First-principles data

Calculations on the Σ3 (111)[1-10] symmetric tilt grain boundary in CsCl-type IrAl with interstitial O (1 solute atom per 0.62 nm²) with RPBE (remark: not checked against measurements; the fracture surfaces are metastable) yield a Rice-Wang change in work of separation per solute atom, solute left in its as-cleaved position (negative if embrittling) of -0.82 eV.
Calculations on Mo((CH3)3CN)(N(CH3)2)2 adsorbed on Mo/Si-terminated tetragonal MoSi2(110) with r2SCAN+rVV10//rev-vdW-DF2 (remark: the same calculation in rev-vdW-DF2 missed its lab check) yield a formation energy referenced to solid Mo and gas-phase CH4, NH3 and H2 of 5.07 eV.
Calculations on Ge on Si's site at the Si core of the basal 90° Shockley partial in SiC (P63mc) (4H polytype, Burgers vector 1/3⟨1-100⟩, line along ⟨11-20⟩, glide plane (0001), core structure: glide set, with the double-period reconstruction, one defect per 12.3 Å of line) with r²SCAN yield a nearest-neighbor distance of Ge at the dislocation core, charge state 0 of 1.94 Å, a Löwdin Q(Ge), core site, charge state 0 of 0.57 e, a separation between the most favourable binding site and the centre of the dislocation core in charge state 0 of 2.4 Å and a ΔV/V (Voronoi) of its most favorable site in the clean core (q = 0) of 14.5 %.
With harmonic transition-state theory on rev-vdW-DF2, we obtain for the reaction AlCl3* → AlCl2* + Cl* on Al/Ni-terminated NiAl(110) precovered with 3.2 PF3 per nm² (0.94 nm² cell) (remark: this method missed its lab check on clean surfaces' barriers; may be too fast, as any rise to the separated fragments isn't counted) a 200 °C forward rate constant, log10(k/s⁻¹) of 10.1, a 300 °C forward rate constant, log10(k/s⁻¹) of 10.6, a 400 °C forward rate constant, log10(k/s⁻¹) of 11.0 and a log10 of the reactive sticking coefficient at 300 °C, neglecting site blocking by the layer of 0.0.
With DD-PBE0 on HSE06 geometries, we obtain for Ga on Al's site next to interstitial Cu in α-Al2O3 (R-3c) (charge 0, spin 1/2, about C3 symmetry, nucleus: Cu with 1 Ga at 2.10 Å, 6 O at 2.12 to 2.17 Å and 1 Al at 2.28 Å, part of the defect, 2.1 Å from the atom with the most spin) (remark: transition-metal guests' couplings missed their lab check; this charge is never the stable one; much of the isotropic part may be the PAW potential's error; the orbital term is left out, and may be large) a copper-63 isotropic hyperfine parameter of 964 MHz.
Calculations on gaseous IMe (name: 1,3-dimethylimidazol-2-ylidene) with binary-encounter-Bethe (BEB) theory on G0W0 levels//ωB97X-D3(BJ) (remark: not checked against measurements) yield a Maxwellian-averaged ionization rate coefficient at an electron temperature of 2 eV of 7e-16 m³/s, a Maxwellian-averaged ionization rate coefficient at an electron temperature of 3 eV of 4.5e-15 m³/s, a Maxwellian-averaged ionization rate coefficient at an electron temperature of 5 eV of 2.5e-14 m³/s and a Maxwellian-averaged ionization rate coefficient at an electron temperature of 10 eV of 1.2e-13 m³/s.
With harmonic transition-state theory on optB88-vdW//rev-vdW-DF2, we obtain for Co(CH2CHCH2)(CO)3* → Co(CH2CHCH)(CO)3* + H* on Co-precovered, Si-terminated CoSi2(111) (6.1 Co/nm²) (in-plane cell area 1.49 nm²) (remark: the same calculation in rev-vdW-DF2 missed its lab check on clean surfaces' barriers; may be too fast, as any rise to the separated fragments isn't counted; further bonds break past the saddle) a log10 of the reactive sticking probability at 300 °C of 0.0.
With PBEsol at r2SCAN's lattice, we obtain for Si_Zr–Si_Zr in monoclinic ZrO2 (charge 0, C1 symmetry, local vibrational mode: the highest of 3) (remark: its lab check passed, but had no case like this) a harmonic vibrational frequency (72-site supercell, single k-point) of 892 cm-1.
With r2SCAN+rVV10//rev-vdW-DF2, we obtain for the surface reaction CH2CHCCH_ads → CHCHCCH_ads + H_ads on single-crystal Ir(100) (remark: the same calculation in rev-vdW-DF2 missed its lab check) an E_TS − E_IS, with the adsorbed reactant as initial state of 0.24 eV and an apparent activation barrier, referenced to the gas-phase reactant of -4.77 eV.
Calculations on a periodically ordered alloy containing 1 Ir_Ti per 8 Ti lattice sites in TiN (Fm-3m, no. 225) (neutral Ti7IrN8 cell of symmetry Fm-3m, in tension along [100], other stresses relaxed) with r²SCAN (remark: not checked against measurements; earlier instabilities weren't tested; the pure host has one before its peak) yield an ideal tensile strength (ITS, first local maximum in true stress) of 24.8 GPa, an ε_eng at peak tensile stress of 22.5 % and a solute-induced relative change in the host's ideal strength in tension of -27.0 %.
With HSE06 on r2SCAN geometries, we obtain for an O atom (bonded to 1 Ga and 2 Zn; 3.96 Å from the defect) at an O vacancy holding one H (charge +1; as H on metal; the missing O was bonded to 3 Ga; nearest metals Ga at 1.9 Å, Ga at 2.4 Å, Ga at 2.8 Å, Zn at 2.9 Å and Zn at 3.4 Å) in amorphous gallium zinc oxide with an atomic Ga:Zn ratio of 1:1 (remark: such values missed their lab check; a learned potential made the glass) a ¹⁷O quadrupolar coupling constant C_Q of 5.28 MHz.
Calculations on Si–H bond cleavage by water, assisted by aqueous NH3, in Si(SiH3)2F-H (a cluster model of Si) (associative pathway, 3 additional explicit waters, etchant concentration 1 mol/L) with B3LYP-D4/C-PCM (remark: this method missed its lab check) yield a ΔG(lower → upper point) at T = 25 °C using the barrier-determining pair from ωB97M-V of 58.2 kJ/mol.